product complex of the gas-phase reaction Si(OCH3)3(CH2CH2CH3) + SiF(OH)(OSiH3)2 → Si(OCH3)2(CH2CH2CH3)(OSiF(OSiH3)2) + CH3OH, singlet; second reactant: a molecular model of a silanol beside a fluoride; surface modeled: silica
functional: ωB97X-D3(BJ)
entropy with respect to the infinitely separated reactants (298 K, 1 bar): -214.8 J/(mol K)
total Hirshfeld charge of the reactant 1 fragment: 0.21 e

reactant complex of the gas-phase reaction Si(CH3)2(N(CH3)2)2 + Si(OH)2(OSiH3)2 → Si(CH3)2(N(CH3)2)(OSi(OH)(OSiH3)2) + HN(CH3)2, singlet; second reactant: a molecular model of a geminal silanol; surface modeled: silica
functional: ωB97X-D3(BJ)
entropy with respect to the infinitely separated reactants (298 K, 1 bar): -228.6 J/(mol K)
total Hirshfeld charge of the reactant 1 fragment: 0.25 e

intermediate of the gas-phase ligand exchange Ir(acac)(CO)2 + AlCl3 → IrCl(CO)2 + Al(acac)Cl2, singlet, with both the old and the new bonds; acac: acetylacetonate
functional: ωB97X-D3(BJ)
entropy with respect to the infinitely separated reactants (298 K, 1 bar): -175.4 J/(mol K)
total Hirshfeld charge of the reactant 1 fragment: 0.27 e

the product complex of the gas-phase ligand exchange Rh(acac)(cod) + AlH3 → RhH(cod) + AlH2(acac), singlet; acac: acetylacetonate, cod: 1,5-cyclooctadiene
functional: ωB97X-D3(BJ)
entropy with respect to the infinitely separated reactants (298 K, 1 bar): -153.2 J/(mol K)
Rh–Al distance for the extra bond between the two reactants: 2.40 angstrom
Rh-Al Mayer bond order (extra bond between the reactants): 0.66
Rh–H distance for the extra bond between the two reactants: 1.64 angstrom
Rh-H Mayer bond order (extra bond between the reactants): 0.61
total Hirshfeld charge of the reactant 1 fragment: 0.08 e